Computed values

Calculations on silicon-alloyed rutile TiO₂ containing 1 Si in place of Ti per 8 formula units (coherent (101) epitaxy on SnO₂, film symmetry P1, in the basis of the undistorted rutile cell) with DFT (LDA) (remark: not checked against measurements; the cell is polar, so this may be a frozen ferroelectric's response; undoped rutile TiO2 comes out much too soft; includes local shifts around the defects) yield an ionic polarization from formal charges of 4.2 μC/cm².